Calculations on orthorhombic LuRu₂GaC (No. 63) with PET-OMat-S (machine-learned potential) yield a wavenumber of the lowest-lying optical phonon at the Brillouin zone centre (negative if imaginary) of 85.22 cm^-1. With PET-OMat-S (machine-learned potential), we obtain for rhombohedral Zr₂Ti₂W₃N₇ (No. 160) a wavenumber of the lowest-lying optical phonon at the Brillouin zone centre (negative if imaginary) of 62.41 cm^-1. With PET-OMat-S (machine-learned potential), we obtain for orthorhombic Ru₅Ir (No. 65) a wavenumber of the lowest-lying optical phonon at the Brillouin zone centre (negative if imaginary) of 117.0 cm^-1. Calculations on trigonal CaGeSeO₆ (No. 149) with SevenNet-l3i5 (machine-learned potential) yield a wavenumber of the lowest-lying optical phonon at the Brillouin zone centre (negative if imaginary) of 159.6 cm^-1. With PET-OMat-S (machine-learned potential), we obtain for tetragonal Al₇N₂P₅ (No. 119) a wavenumber of the lowest-lying optical phonon at the Brillouin zone centre (negative if imaginary) of 80.24 cm^-1. With DFT (r2SCAN), we obtain for tetragonal MnIrCoAl (No. 129) a wavenumber of the lowest-lying optical phonon at the Brillouin zone centre (negative if imaginary) of 103.8 cm^-1. Calculations on Sr2RhPtSi2 (P-4m2) with SevenNet-l3i5 (machine-learned potential) (remark: doubtful: it relaxed to a cell whose proportions differ from the given one's by over 8%) yield a wavenumber of the lowest-lying optical phonon at the Brillouin zone centre (negative if imaginary) of 66.98 cm^-1. Calculations on TaW2Ag (Fm-3m) with EAM (force field) yield a wavenumber of the lowest-lying optical phonon at the Brillouin zone centre (negative if imaginary) of 138.6 cm^-1.